Simulation summary

Within HSE, a neutral In vacancy in AuCu2In (I-4m2) (36-atom supercell, referenced to the pure elements) (remark: doubtful: it includes the strain energy of another functional's geometry) is found to have a defect formation energy of 1.2 eV.
A neutral N vacancy (site 1 of 4) in In3AlN4 (Pmn21) (supercell of 32 atoms) was studied in r²SCAN, where its mean outward shift of the defect site's first shell of neighbours equals -0.090 Å and its largest shift of a host atom equals 0.161 Å.
Hf2PbC MAX phase(11-20) surface (6.7 Å thick) was studied in GGA-PBEsol, where its surface energy equals 2.1 J/m².
Within r²SCAN, Cu2HgSnSe2S2 (Fmm2) is found to have a density of 6.037 g/cm³, a mean distance to the nearest neighbour of 2.391 Å, a lattice constant a of 8.088 Å, a lattice constant b of 8.099 Å, a lattice constant c of 11.23 Å and a mean distance from Se to its 4 nearest neighbours of 2.523 Å.
Ba7Tl12Zn2S14 (P1) (close pair) was studied in HSE, where its calculated widest gap near the Fermi level equals 2.195 eV and its calculated gap between filled and empty levels equals 2.195 eV.
Within GGA-PBEsol, CrRh4Ga3 (R-3m) is found to have a density of states within about 0.4 eV of the Fermi level of 0.551 states/eV per atom, a spin polarisation near the Fermi level of 56.76 % and a largest spin moment on one atom of 2.777 μB.
Within HSE, BaAgInP2(110) surface (C2/m) (8.1 Å thick) is found to have an ionization potential of 3.7 eV.
Within r²SCAN, a (10-10) surface slab of Mg3Y3Zn2Al (~13 Å thick, indexed on the ordered crystal's axes) is found to have a density of states within about 0.2 eV of the Fermi level of 0.772 states/eV per atom.
PbSn2SSe2 (Fmmm) was studied in GGA-PBEsol, where its lattice constant a equals 5.934 Å, its lattice constant b equals 5.935 Å, its lattice constant c equals 17.82 Å, its density equals 6.716 g/cm³, its mean distance to the nearest neighbour equals 2.938 Å and its mean distance from S to its 6 nearest neighbours equals 2.947 Å.
Within MACE-MPA-0 (machine-learned potential), Zr2Ti2Cr3N7 (R3m) is found to have an elastic constant C44 of 119.6 GPa and a Poisson's ratio (Hill average) of 0.285.
Within PET-OMat-S (machine-learned potential), ZrFeNiPd3 (R3m) (remark: doubtful: the cell and its end members may not have kept one structure) is found to have an energy of mixing from ZrFeNi4 and ZrFePd4 in the F-43m structure of -2.975 meV/atom.
Within GGA-PBEsol, MgLaPd2Al(100) surface (P4/nmm) (6.4 Å thick) is found to have a work function of 3.6 eV.
A neutral Cr vacancy in Cr3N2 (R-3c) (40-atom cell) was studied in MS1 (remark: doubtful: the cells may be in different spin or electronic states, so their differences needn't come from the stated change), where its density of states within about 0.4 eV of the Fermi level equals 0.535 states/eV per atom.
Within HSE, a neutral In vacancy in PdNi2InSb (P3m1) (30-atom supercell, referenced to the pure elements) (remark: doubtful: it includes the strain energy of another functional's geometry) is found to have a defect formation energy of 3.1 eV.
Within r²SCAN, neutral antisite Sb on the Co sublattice (4-fold site) in MgCo6SbAs3 (P-6m2) (supercell of 33 atoms) is found to have a density of states within about 0.4 eV of the Fermi level of 0.507 states/eV per atom, a spin polarisation near the Fermi level of -3.60 % and a largest spin moment on one atom of 1.443 μB.
Zr-site Na in ZrPd3Ge2 (Pmc21) (site fraction 1/4) was studied in HSEsol, where its density of states within about 0.4 eV of the Fermi level equals 0.344 states/eV per atom.